## SnSSe, sheet
PBE+D3(BJ) results
remark: doubtful
E_vac − E_VBM: 6.30 eV

## Cu1 Hg1 Li2 Sb2 (space group P3m1, trigonal), (3+3) SL
PBEsol results
N(E) within ~0.4 eV of EF: 0.296 states/eV per atom

## Ag₂O (disilver oxide) (space group Fm3̄m, cubic)
r2SCAN results
enthalpy of formation: 0.08 eV atom⁻¹
experimental value: Ag2O (Pn-3m): formation enthalpy -31.05 kJ/mol (298.15 K)

## Ga1 In1 Sb2 (space group P3m1, trigonal), (2+2) SL
AM05 results
remark: doubtful: it includes the strain energy of another functional's geometry
enthalpy of formation: -0.10 eV atom⁻¹